Calculated properties

formula  space group  system  theory  result  observed
BrNSn  -  sheet  HSE  ionization energy 7.05 eV  -
Cd2AsCl  R3m  +2.4% biaxial strain in the (0001) plane  GGA-PBEsol  V/N 29.3 A^3/atom  -
InGaZnO4  R3m  -1.5% uniaxial strain along [11-20]  GGA-PBEsol  lattice parameter a 3.321 Å; unit cell dimension c 25.91 Å; density ρ 6.388 g/cc; mean nearest-neighbour distance 1.982 Å; minimum distance from Zn to its nearest neighbors 1.970 Å; distance from Zn to its farthest first-shell neighbor 1.992 Å  InGaZnO4 (amorphous): density 5.9 g/cm³ (film, X-ray reflectivity)
Cl₆Cs₅Rb  P3̄m1, No. 164  -  GGA-PBEsol  E_form -2.02 eV/atom  -